DFT results

Calculations on Ga8RhZr2 in P4/mmm with r2SCAN yield a shear modulus of 48.4 GPa, a Young's modulus of 127 GPa, a Poisson ratio of 0.31, a density of 7.52 g/cm³, a hydrostatic bulk modulus of 112 GPa and a universal anisotropy index of 0.10.
With r2SCAN, we obtain for AcLaO2Te in I4mm a shear modulus of 33.7 GPa, a Young's modulus of 86.9 GPa, a Poisson ratio of 0.29, a density of 7.40 g/cm³, a hydrostatic bulk modulus of 67.4 GPa and a universal anisotropy index of 1.0.
With r2SCAN, we obtain for Zn6Hf5Sc in Immm a shear modulus of 51.4 GPa, a Young's modulus of 134 GPa, a Poisson ratio of 0.31, a density of 10.4 g/cm³, a hydrostatic bulk modulus of 117 GPa and a universal anisotropy index of 2.3.
With r2SCAN, we obtain for SmCo2Si2 in I4/mmm a shear modulus of 104 GPa, a Young's modulus of 253 GPa, a Poisson ratio of 0.22, a density of 7.23 g/cm³, a hydrostatic bulk modulus of 149 GPa and a universal anisotropy index of 0.37.
With r2SCAN, we obtain for SnCuSc in P63mc a shear modulus of 62.0 GPa, a Young's modulus of 152 GPa, a Poisson ratio of 0.23, a density of 6.59 g/cm³, a hydrostatic bulk modulus of 91.3 GPa and a universal anisotropy index of 0.10.
With r2SCAN, we obtain for AuPt3Ba4 in Pmm2 a shear modulus of 17.2 GPa, a Young's modulus of 45.6 GPa, a Poisson ratio of 0.33, a density of 9.05 g/cm³, a hydrostatic bulk modulus of 43.9 GPa and a universal anisotropy index of 0.21.
Calculations on LaMgAu4Sn2 in R-3m with r2SCAN yield a shear modulus of 11.5 GPa, a Young's modulus of 32.8 GPa, a Poisson ratio of 0.43, a density of 11.4 g/cm³, a hydrostatic bulk modulus of 78.2 GPa and a universal anisotropy index of 12.
Calculations on Ti3CSbN in P-3m1 with r2SCAN yield a shear modulus of 80.8 GPa, a Young's modulus of 210 GPa, a Poisson ratio of 0.30, a density of 6.20 g/cm³, a hydrostatic bulk modulus of 175 GPa and a universal anisotropy index of 0.11.
With r2SCAN, we obtain for ordered In0.8Ga0.2Sn in Cmmm a shear modulus of 4.0 GPa, a Young's modulus of 11.6 GPa, a Poisson ratio of 0.46, a density of 7.17 g/cm³, a hydrostatic bulk modulus of 46.4 GPa and a universal anisotropy index of 9.4.
With r2SCAN, we obtain for CoAu2Zn8 in Immm a shear modulus of 30.8 GPa, a Young's modulus of 84.6 GPa, a Poisson ratio of 0.37, a density of 10.1 g/cm³, a hydrostatic bulk modulus of 107 GPa and a universal anisotropy index of 3.2.
Calculations on ScSe2 in C2/m with r2SCAN yield a shear modulus of 28.0 GPa, a Young's modulus of 69.4 GPa, a Poisson ratio of 0.24, a density of 4.59 g/cm³, a hydrostatic bulk modulus of 41.1 GPa and a universal anisotropy index of 1.3.
Calculations on rubidium tungstate in C2/m with r2SCAN yield a shear modulus of 10.2 GPa, a Young's modulus of 27.4 GPa, a Poisson ratio of 0.34, a density of 4.86 g/cm³, a hydrostatic bulk modulus of 28.4 GPa and a universal anisotropy index of 1.7.